- Sr7La in Fm-3m: r²SCAN formation energy 0.1 eV/atom
- CsScSiS₄ in No. 11: r²SCAN+rVV10 formation energy -1.6 eV/atom
- Fe₅RuAl₆ in No. 10: r²SCAN formation energy -0.3 eV/atom
- Tl4Te2Se5 in Cm: r²SCAN+rVV10 formation energy -0.2 eV/atom
- SrCuScTe₃ in No. 63: r²SCAN+rVV10 formation energy -1.3 eV/atom
- Ba6Ni25S27 in Pm-3m: r²SCAN formation energy -0.8 eV/atom
- NaCa₂PuO₆ in No. 14: r²SCAN+U formation energy -2.8 eV/atom
- Rh₂SbAs in No. 31: r²SCAN formation energy -0.5 eV/atom